{"formula": "amorphous In-Ga-Zn-O (In:Ga:Zn = 1:1:2)", "case": "Zn atom (bonded to 4 O; 3.77 Å from the defect) at interstitial H (charge +1; as a hydroxyl; nearest metals Zn at 2.4 Å, Zn at 2.6 Å, Zn at 2.9 Å, In at 2.9 Å and In at 3.4 Å)", "xc": "LAK on r2SCAN geometries", "remark": "such values missed their lab check; a learned potential made the glass", "electric quadrupole interaction constant C_Q(⁶⁷Zn) [MHz]": 21.3}
{"formula": "amorphous In-Ga-Zn-O (In:Ga:Zn = 1:3:6)", "case": "Zn atom (bonded to 3 O; to 4 O without the defect; 2.52 Å from the defect) at an O vacancy (charge 0; the missing O was bonded to 1 Ga and 3 Zn; nearest metals Ga at 1.6 Å, Zn at 1.6 Å, Zn at 1.9 Å, Zn at 2.5 Å and Zn at 3.3 Å)", "xc": "HSE06 on r2SCAN geometries", "remark": "such values missed their lab check; a learned potential made the glass", "electric quadrupole interaction constant C_Q(⁶⁷Zn) [MHz]": 49.5}
{"formula": "amorphous In-Ga-Zn oxide (In:Ga:Zn = 3:1:1)", "case": "Zn atom (bonded to 4 O at 2.00 to 2.03 Å), defect-free, quenched sample 2", "xc": "r2SCAN with semicore states", "remark": "such values missed their lab check; a learned potential made the glass; the sign means little, as η is near 1", "electric quadrupole interaction constant C_Q(⁶⁷Zn) [MHz]": 13.3}
{"formula": "amorphous Ga-Zn oxide (Ga:Zn = 1:5)", "case": "Zn atom (with a share of the trapped electrons; neighbours O at 2.02, 2.06 and 2.17 Å; nearest metal Zn at 2.51 Å; 3.29 Å from the defect) at an O vacancy holding one H (charge -1; as H on metal; the missing O was bonded to 4 Zn; nearest metals Zn at 1.8 Å, Zn at 1.8 Å, Zn at 2.2 Å, Zn at 2.7 Å and Zn at 3.3 Å)", "xc": "HSE06 on r2SCAN geometries", "remark": "such values missed their lab check; a learned potential made the glass; metals trap two of the electrons, and in HSE06 such forms are almost never as stable as charge +1; the sign means little, as η is near 1", "electric quadrupole interaction constant C_Q(⁶⁷Zn) [MHz]": 20.2, "EFG tensor asymmetry": 0.91}
{"formula": "a-In-Zn-O (cation ratio In:Zn = 1:3)", "case": "Zn atom (bonded to 4 O; 3.21 Å from the defect) at an O vacancy (charge +2; the missing O was bonded to 2 In and 2 Zn; nearest metals In at 1.6 Å, Zn at 2.8 Å, In at 2.8 Å, Zn at 3.2 Å and Zn at 3.2 Å)", "xc": "r2SCAN", "remark": "such values missed their lab check; a learned potential made the glass; includes a lasting rearrangement of the glass", "electric quadrupole interaction constant C_Q(⁶⁷Zn) [MHz]": 13.6, "EFG tensor asymmetry": 0.49}
{"formula": "a-Ga-Zn-O (cation ratio Ga:Zn = 1:2)", "case": "Zn atom (neighbours O at 1.86, 1.92 and 1.95 Å; nearest metal Zn at 2.73 Å; 2.51 Å from the defect) at an O vacancy (charge +2; the missing O was bonded to 4 Zn; nearest metals Zn at 2.1 Å, Zn at 2.4 Å, Zn at 2.5 Å, Zn at 2.9 Å and Ga at 3.0 Å)", "xc": "r2SCAN", "remark": "such values missed their lab check; a learned potential made the glass; includes a lasting rearrangement of the glass", "electric quadrupole interaction constant C_Q(⁶⁷Zn) [MHz]": 47.5, "EFG tensor asymmetry": 0.44}
{"formula": "amorphous-phase InGaZnO4", "case": "Zn atom (bonded to 5 O; to 4 O without the defect; 4.00 Å from the defect) at interstitial H (charge -1; as H on metal; nearest metals Zn at 1.8 Å, In at 2.0 Å, Ga at 2.8 Å, Ga at 3.1 Å and In at 3.2 Å)", "xc": "r2SCAN", "remark": "such values missed their lab check; a learned potential made the glass; usually not the lowest form at this charge", "electric quadrupole interaction constant C_Q(⁶⁷Zn) [MHz]": -21.8, "EFG tensor asymmetry": 0.50}
{"formula": "amorphous In-Ga-Zn-O (In:Ga:Zn = 5:1:6)", "case": "Zn atom (bonded to 4 O; 2.70 Å from the defect) at interstitial H (charge +1; as a hydroxyl; nearest metals Zn at 2.5 Å, In at 2.5 Å, Ga at 2.6 Å, Zn at 2.7 Å and Zn at 3.0 Å)", "xc": "LAK on r2SCAN geometries", "remark": "such values missed their lab check; a learned potential made the glass; includes a lasting rearrangement of the glass", "electric quadrupole interaction constant C_Q(⁶⁷Zn) [MHz]": 32.0}
{"formula": "amorphous In-Ga-Zn-O (In:Ga:Zn = 1:2:1)", "case": "Zn atom (bonded to 4 O at 1.92 to 2.08 Å), pristine structure from quench run 4", "xc": "HSE06 on r2SCAN geometries", "remark": "such values missed their lab check; a learned potential made the glass", "electric quadrupole interaction constant C_Q(⁶⁷Zn) [MHz]": -16.4}
{"formula": "amorphous In-Ga-Zn oxide (In:Ga:Zn = 1:1:4)", "case": "Zn atom (bonded to 4 O at 1.94 to 2.12 Å), defect-free, quenched sample 3", "xc": "r2SCAN", "remark": "such values missed their lab check; a learned potential made the glass", "electric quadrupole interaction constant C_Q(⁶⁷Zn) [MHz]": -18.0, "EFG tensor asymmetry": 0.69}
{"formula": "a-Ga-Zn-O (cation ratio Ga:Zn = 1:1)", "case": "Zn atom (bonded to 4 O; 3.57 Å from the defect) at an O vacancy holding one H (charge +1; as H on metal; the missing O was bonded to 2 Ga and 2 Zn; nearest metals Zn at 1.6 Å, Zn at 1.9 Å, Ga at 3.1 Å, Zn at 3.1 Å and Ga at 3.2 Å)", "xc": "r2SCAN", "remark": "such values missed their lab check; a learned potential made the glass; includes a lasting rearrangement of the glass", "electric quadrupole interaction constant C_Q(⁶⁷Zn) [MHz]": 15.1, "EFG tensor asymmetry": 0.68}
{"formula": "amorphous In-Ga-Zn-O (In:Ga:Zn = 5:1:3)", "case": "Zn atom (bonded to 4 O at 1.90 to 2.10 Å), pristine structure from quench run 3", "xc": "LAK on r2SCAN geometries", "remark": "such values missed their lab check; a learned potential made the glass", "electric quadrupole interaction constant C_Q(⁶⁷Zn) [MHz]": 24.8}